Computed values

Zr4PtZn (space group C2/m, monoclinic), +2% biaxial strain in the (001) plane by MACE-MPA-0 (machine-learned potential) -> average volume per atom 20.6 Å3/atom